* V_O with added S near the a-SiO2/a-InGaZnO4 interface, 3.3 Å into the a-InGaZnO4 from interface 1: HSE06 hybrid DFT (remark: one site in one model; one charge is only metastable; the passivant doesn't stay bonded at the defect; includes a wider rearrangement of the stack; an unsure charge correction; its depth differs with its charge; this method missed its lab check) transition level above valence band of amorphous InGaZnO4 (+4/+3) 4.18 eV